First-principles data

Mo<sub>2</sub>Ge<sub>2</sub>C in P6<sub>3</sub>/mmc by r2SCAN => formation enthalpy -0.01 eV atom⁻¹
Sr<sub>3</sub>Hg<sub>9</sub>TeS<sub>11</sub> in C2 by r2SCAN+rVV10 => formation enthalpy -0.78 eV atom⁻¹
orthorhombic N2 Ra1 Ti1 in Cmce by r2SCAN+rVV10 => formation enthalpy -1.48 eV atom⁻¹
FeTaSb<sub>7</sub>(BF<sub>4</sub>)<sub>7</sub>F<sub>36</sub> in Pm by r2SCAN+rVV10 => formation enthalpy -2.68 eV atom⁻¹
rhombohedral Au1 Ba2 N1 in R-3m by r2SCAN => formation enthalpy -0.69 eV atom⁻¹
Y<sub>4</sub>AuS<sub>2</sub> in Cmcm by r2SCAN => formation enthalpy -1.61 eV atom⁻¹
VZn<sub>2</sub>Al in P4/mmm by revTPSS => formation enthalpy -0.17 eV atom⁻¹
NaY<sub>5</sub>W<sub>12</sub>O<sub>32</sub> in P2/m by r2SCAN => formation enthalpy -2.52 eV atom⁻¹
LiRhGeO4 in P4122 by HSE06 => formation enthalpy -1.64 eV atom⁻¹
Li<sub>6</sub>Ta<sub>7</sub>N<sub>14</sub> in R-3 by r2SCAN => formation enthalpy -1.14 eV atom⁻¹
BaCa(O<sub>2</sub>)<sub>2</sub> in C2/m by HSE06 => formation enthalpy -1.88 eV atom⁻¹
TlLaTe<sub>2</sub> in R-3m by r2SCAN+rVV10 => formation enthalpy -1.32 eV atom⁻¹
ZrSi3S8 in P21 by r2SCAN+rVV10 => formation enthalpy -0.99 eV atom⁻¹
Y<sub>3</sub>IrS<sub>6</sub> in Ia-3 by r2SCAN => formation enthalpy -1.76 eV atom⁻¹
CaLa<sub>2</sub>SnO<sub>6</sub> in P2<sub>1</sub>/c by r2SCAN+rVV10 => formation enthalpy -3.19 eV atom⁻¹
Cd5(SH)S4Cl in Pmn21 by HSE06+D3 => formation enthalpy -0.74 eV atom⁻¹
MnPd5Cd4 in P4/mmm by r2SCAN => formation enthalpy -0.47 eV atom⁻¹
CdZn<sub>3</sub>In<sub>4</sub>Ge<sub>4</sub>N<sub>12</sub> in P1 by r2SCAN => formation enthalpy -0.18 eV atom⁻¹
LaFe<sub>2</sub>P<sub>2</sub> in I4/mmm by PBEsol => formation enthalpy -1.08 eV atom⁻¹
SrAg<sub>2</sub>Si<sub>2</sub> in I4/mmm by r2SCAN+rVV10 => formation enthalpy -0.32 eV atom⁻¹
NaLi11Cu6Sn6 in P3m1 by r2SCAN+rVV10 => formation enthalpy -0.30 eV atom⁻¹
YScRh<sub>2</sub>Te<sub>2</sub> in I-42d by r2SCAN+rVV10 => formation enthalpy -1.21 eV atom⁻¹
RbTi<sub>2</sub>(PO<sub>4</sub>)<sub>3</sub> in P2<sub>1</sub>3 by r2SCAN => formation enthalpy -2.79 eV atom⁻¹
TaVAl<sub>2</sub>B<sub>8</sub> in Pmma by r2SCAN => formation enthalpy -0.39 eV atom⁻¹
La2TeO6 in P21 by r2SCAN => formation enthalpy -2.71 eV atom⁻¹
MgCr<sub>2</sub>Pd<sub>5</sub>Pt<sub>4</sub> in P4/mmm by r2SCAN => formation enthalpy -0.34 eV atom⁻¹
AgNO3 in Pbca by r2SCAN+rVV10 => formation enthalpy -0.34 eV atom⁻¹ [measured: formation enthalpy -124.4 kJ/mol (298 K)]
Ga<sub>37</sub>As<sub>34</sub> in P3 by r2SCAN+rVV10 => formation enthalpy -0.37 eV atom⁻¹
CsCa<sub>2</sub>Cl<sub>5</sub> in Cmmm by r2SCAN+rVV10 => formation enthalpy -2.70 eV atom⁻¹
CsBi<sub>2</sub>CuSe<sub>4</sub> in Cmc2<sub>1</sub> by r2SCAN+rVV10 => formation enthalpy -0.63 eV atom⁻¹
FeO in C2/m by r2SCAN => formation enthalpy -1.22 eV atom⁻¹ [measured: FeO (Fm-3m): formation enthalpy -272 kJ/mol]
β-domeykite (Cu<sub>3</sub>As) in P6<sub>3</sub>cm by r2SCAN => formation enthalpy 0.07 eV atom⁻¹ [measured: Cu3As (phase not stated): formation enthalpy -11.7 kJ/mol, or -0.0303 eV/atom (298 K)]